clean AlAs(110), reaction H2Se(g) → SeH* + H* (dissociative adsorption; SeH goes to the Al atom and H to the As atom) at two bonded surface atoms (bare Al and bare As), 1.36 nm² cell / r2SCAN+rVV10 / saddle-point distance R(Se···Al) of the bond formed in the reaction 2.47 Å / saddle-point distance R(H···As) of the bond formed in the reaction 1.74 Å / TS bond length of the scissile Se-H bond 1.93 Å / imaginary wavenumber of the transition state (lower limit) 682 1/cm